Computed values

r2SCAN run on LaCr2Si2C (P4/mmm) finished: shear modulus = 101 GPa, Young's modulus = 246 GPa
r2SCAN run on manganese palladium gallium antimonide (Mn2Pd4GaSb) (P4/mmm) finished: formation energy = -0.52 eV/atom
r2SCAN run on zinc molybdenum oxide (ZnMo8O10) (I4_1md), (110) facet finished: surface energy = 1.82 J/m2
r2SCAN run on magnesium osmium oxide (MgOsO4) (Cmmm) finished: shear modulus = 86 GPa, Young's modulus = 221 GPa
HSE06 run on Mg3AsN (I4/mcm) finished: formation energy = -0.81 eV/atom
anisotropic Eliashberg theory in r2SCAN run on yttrium tin nitride (Y3SnN2) (P6_3/mmc) finished: superconducting temperature by anisotropic Eliashberg theory in r2SCAN = 0.1 K
r2SCAN+rVV10 run on CuIn2AsS2 (I-4m2) finished: shear modulus = 26 GPa, Young's modulus = 69 GPa
PBEsol run on Ca4Cu3Ga (Pmm2) finished: formation energy = -0.18 eV/atom
r2SCAN+D4 run on TiAsTe (Immm), (010) surface finished: work function = 4.96 eV
r2SCAN run on Zn5TeSe4 (I-4m2) finished: volume = 23.8 Å³/atom
perturbation theory (r2SCAN) run on La4Bi2O9 (P1) finished: electronic permittivity, as AMSET was given it = 4.1
r2SCAN+rVV10 run on KAg3TeSe (P-1) finished: density = 6.17 g/cm³, energy above competing phases = 23 meV/atom, cohesive energy = 3.05 eV/atom
Boltzmann equation in r2SCAN run on TiSbO4 (P-1) finished: share of the lattice thermal conductivity that is tunnelling between modes at 300 K by the Boltzmann equation in r2SCAN = 29.27 %, ratio of the best direction's lattice thermal conductivity to the worst's at 300 K by the Boltzmann equation in r2SCAN = 1.44, lattice thermal conductivity in r2SCAN at 300 K in the worst direction = 2.11 W/(m K), mean width of the phonons, as a share of their frequency, at 300 K by the Boltzmann equation in r2SCAN = 3.64 %, mean lattice thermal conductivity at 300 K by the Boltzmann equation in r2SCAN = 2.54 W/(m K)
r2SCAN run on Ca2NdTaO6 (P21) finished: density = 6.20 g/cm³, energy above competing phases = -17 meV/atom
r2SCAN run on Fe13Pt3 intermetallic (Pm-3m) finished: bulk modulus = 194 GPa
r2SCAN run on yttrium indium sulfide (Y3InS6) (R3), (0001) facet finished: surface energy = 0.37 J/m2
r2SCAN+DMFT at 600 K, paramagnetic, with an assumed rate for phonons run on rubidium manganese selenide (RbMn2Se4) (P2/m), double counting: following, bands: r2scan, kelvin: 600 finished: paramagnet's resistivity at 600 K by DMFT = 639 μΩ cm, paramagnet's Seebeck coefficient at 600 K by DMFT = -31.8 μV/K
rev-vdW-DF2 run on PNF2 (Cmc2_1) finished: magnetic moment = 0.00 μB/atom
r2SCAN run on Sc3Ir2In3 intermetallic (P-62m) finished: density = 9.09 g/cm³, energy above competing phases = 12 meV/atom, cohesive energy = 4.95 eV/atom, states at Fermi level = 0.59 per eV per atom
Boltzmann equation in r2SCAN+rVV10, with Al's mass set to 40 run on cubic aluminum antimonide, temperature: 300, mass of: Al, mass: 40.0 finished: share of the lattice thermal conductivity that is tunnelling between modes at 300 K by the Boltzmann equation in r2SCAN, with one element's mass changed = 0.35 %, share of the heat-carrying phonons' scattering that is by four-phonon collisions at 300 K by the Boltzmann equation in r2SCAN, with one element's mass changed = 24.1 %, free path beyond which half of the heat is carried at 300 K by the Boltzmann equation in r2SCAN, with one element's mass changed = 621.6 nm, lattice thermal conductivity along a at 300 K by the Boltzmann equation in r2SCAN, with one element's mass changed = 59.02 W/(m K), lattice thermal conductivity along b at 300 K by the Boltzmann equation in r2SCAN, with one element's mass changed = 59.02 W/(m K), lattice thermal conductivity along c at 300 K by the Boltzmann equation in r2SCAN, with one element's mass changed = 59.02 W/(m K)
r2SCAN run on MgTi2N3 (Immm) finished: width of the hyperbolic range of photon energy = 0.01 eV, chroma C* = 7, lightness L* = 53, redness a* = 0.00, yellowness b* = -7, least plasma energy over polarisations = 3.64 eV
r2SCAN run on calcium copper antimonide (CaCuSb) (P6_3/mmc), (10-13) facet finished: surface energy = 0.82 J/m2
perturbation theory (r2SCAN) run on silver copper aluminum sulfide (AgCuAl2S4) (I-42m) finished: electronic permittivity, as AMSET was given it = 5.6
r2SCAN run on yttrium platinum sulfide (Y6PtS5) (C2/m), (131) facet finished: surface energy = 0.81 J/m2
r2SCAN+rVV10 run on Cd3ZnS4 (I-42m) finished: shear modulus = 20 GPa, Young's modulus = 54 GPa
r2SCAN run on lithium calcium copper nitride (LiCa2CuN2) (P4_2/mnm), (101) facet finished: ionization potential = 2.57 eV
r2SCAN+rVV10 run on K2CuCl5 (I4mm), (211) surface (remark: may be polar) finished: surface energy = 0.32 J/m2
r2SCAN, static, by perturbation theory run on LiGeF3 (R3m) finished: largest static d for like polarisations = 1.61 pm/V, powder-averaged static d = 1.1367 pm/V
r2SCAN run on hafnium pentatelluride (Cmcm), wavelength: 633, thickness: 10 finished: share of sunlight that a flat surface absorbs = 54 %, transmittance of daylight through a film 10 nm thick = 52 %, width of the hyperbolic range of photon energy = 0.00 eV, contrast of the reflectance between polarisations at 633 nm = 36 points, mean absorption of a small sphere in water from 400 to 700 nm = 18.1 μm² per μm³, mean absorption of a small sphere in water from 700 to 1350 nm = 3.6 μm² per μm³
Boltzmann equation in r2SCAN, with Mn's mass set to 24.3 run on manganese aluminate spinel (Fd-3m), temperature: 300, mass of: Mn, mass: 24.3 (remark: without scattering by spins) finished: mean lattice thermal conductivity at 300 K by the Boltzmann equation in r2SCAN, with one element's mass changed = 21.00 W/(m K), lattice thermal conductivity in its best direction at 300 K by the Boltzmann equation in r2SCAN, with one element's mass changed = 21.00 W/(m K), lattice thermal conductivity in its worst direction at 300 K by the Boltzmann equation in r2SCAN, with one element's mass changed = 21.00 W/(m K), ratio of the best direction's lattice thermal conductivity to the worst's at 300 K by the Boltzmann equation in r2SCAN, with one element's mass changed = 1.00, mean lattice thermal conductivity with one isotope of each element at 300 K by the Boltzmann equation in r2SCAN, with one element's mass changed = 21.04 W/(m K), lattice thermal conductivity along a at 300 K by the Boltzmann equation in r2SCAN, with one element's mass changed = 21.00 W/(m K)
the Bethe-Salpeter equation (on r2SCAN's bands) run on AsHS2 (Pna21), gap: G0W0 finished: binding energy of the lowest singlet exciton by the Bethe-Salpeter equation = 0.712 eV, height of the first bright exciton above the lowest singlet = 0.000 meV, separation of the lowest singlet from the first that isn't dark = 0.000 meV, total oscillator strength of the first bright exciton = 0.18 per nm³, best-polarised oscillator strength of the first bright exciton = 0.5 per nm³, height of the lowest singlet exciton above the lowest triplet = 232.4 meV
AMSET without the carriers' screening of phonons (r2SCAN's bands fitted to HSE06's, with spin-orbit coupling) run on Ag2HgSiSe2S2 (C2) finished: share of polar phonons in the pure crystal's scattering of electrons at 600 K = 94 %, ratio of the best axis's peak power factor with electrons at 600 K by AMSET to the worst axis's at that doping = 1.6, peak power factor with electrons at 600 K by AMSET along the best axis = 3.5 μW/(cm K²), conductivity with 10¹⁹ electrons per cm³ at 600 K by AMSET = 77 S/cm, mobility with 10¹⁹ electrons per cm³ at 600 K by AMSET = 48 cm²/(V s)